{"formula": "FeRhO4", "sg": "P2_1/c, no. 14", "xc": "r²SCAN+U", "principal component of the electric field gradient at the iron site [×10²¹ V/m²]": 2.95, "electric field gradient asymmetry η at the iron nucleus": 0.51, "principal component of the electric field gradient at the rhodium site [×10²¹ V/m²]": -6.17, "electric field gradient asymmetry η at the rhodium nucleus": 0.49}
{"formula": "LaCu2Ga3", "sg": "P6/mmm, no. 191", "xc": "r2SCAN meta-GGA", "principal component of the electric field gradient at the lanthanum site [×10²¹ V/m²]": 6.06, "electric field gradient asymmetry η at the lanthanum nucleus": 0.00, "abs(CQ) for La [MHz]": 30.2, "highest nuclear quadrupole resonance frequency of lanthanum [MHz]": 6.47, "principal component of the electric field gradient at the copper site [×10²¹ V/m²]": -0.78, "electric field gradient asymmetry η at the copper nucleus": 0.00}
{"formula": "La2ZrN2Te2", "sg": "I4/mmm", "xc": "r2SCAN meta-GGA", "principal component of the electric field gradient at the lanthanum site [×10²¹ V/m²]": 7.54, "electric field gradient asymmetry η at the lanthanum nucleus": 0.00, "abs(CQ) for La [MHz]": 37.6, "highest nuclear quadrupole resonance frequency of lanthanum [MHz]": 8.05, "principal component of the electric field gradient at the zirconium site [×10²¹ V/m²]": 27.0, "electric field gradient asymmetry η at the zirconium nucleus": 0.00}
{"formula": "Mo4Ni2C", "sg": "Fd-3m", "xc": "r2SCAN meta-GGA", "principal component of the electric field gradient at the nickel site [×10²¹ V/m²]": -2.01, "electric field gradient asymmetry η at the nickel nucleus": 0.00, "abs(CQ) for Ni [MHz]": 7.88, "highest nuclear quadrupole resonance frequency of nickel [MHz]": 3.94, "principal component of the electric field gradient at the carbon site [×10²¹ V/m²]": -0.01}